Computed values

compound	system	functional	remark	E_TS − E(separated reactants) [eV]	ΔE_TS, inhibited minus uninhibited surface, each at its best site [eV]
amorphous HfO2 with 6.7 OH/nm²	reaction O-H* + Hf(NO3)4 → O-Hf(NO3)3* + HNO3 at a full inhibitor layer of bis(dimethylamino)dimethylsilane (bound by SiMe2(NMe2)2 + H* → SiC4H12N* + C2H7N; 1.7 per nm²), 1.19 nm² cell	HSE06-D3(BJ)//r²SCAN+rVV10	not checked against measurements; an unconfirmed saddle; one patch of a glass that a learned potential made	-0.84	0.65